Simulation summary

Within r²SCAN on r²SCAN+rVV10 geometries, an In atom (bonded to Cl, and to Si of the surface) of intact adsorbed InCl3 on bare NiSi(010), in the setting Pnma, whose b is the shortest axis (coverage 0.89 per nm²) (remark: the thin slab distorts; the surface is metastable, as it has a lower form; partly dissociated, with a bond stretched by over 18%; at best metastable, as a reacted form is lower) is found to have a Bader charge of In (ground state) of 0.82 e, a Bader charge of In (with the core hole, counting its charge) of 0.98 e and an adsorbate's gain of Bader electrons with the core hole (which overstates the charge transfer) of 0.84. Within r²SCAN, the 16 O atoms (those within 4 Å of the defect) at an O vacancy holding one H (charge -1; as H on metal; the missing O was bonded to 4 In; nearest metals In at 1.7 Å, In at 2.3 Å, In at 2.4 Å, In at 2.7 Å and In at 3.2 Å) in amorphous In-Ga oxide (In:Ga = 3:1) (remark: not checked against measurements; a learned potential made the glass; it may ionize in a larger cell; metals trap two of the electrons, and in HSE06 such forms are almost never as stable as charge +1; without the cell's charged background, about 0.2 eV higher per unit of positive charge) is found to have a mean initial-state O 1s binding-energy shift (relative to the same atoms without the defect) of -0.09 eV. the reaction Al(CH3CH(CH2)CH3)(EtCp)* → Al(EtCp)* + CH3CH(CH2)CH3* on Al/Ru-terminated RuAl(110) was studied in harmonic transition-state theory on r²SCAN+rVV10//rev-vdW-DF2 (remark: the same calculation in rev-vdW-DF2 missed its lab check on barriers; the slab's lower magnetic state isn't used), where its log10 of the backward rate constant in s⁻¹ (300 °C, per site at unit coverages) equals 4.5. Within ωB97M-V/C-PCM//B3LYP-D4, Si–O bond cleavage in Si(OH)F₂-OSi(OH)₃ (a cluster model of SiO₂) by aqueous F⁻ in the presence of NH₄⁺ (associative reaction path, 1 M etchant as a preformed complex, 3 added explicit waters) (remark: this method missed its lab check; in ωB97M-V/SMD it lies below a neighboring minimum, so is no barrier from that side) is found to have a Gibbs energy of the fourth transition state relative to the separated reactants (Si-O breaks, 25 °C) of 28.1 kJ/mol.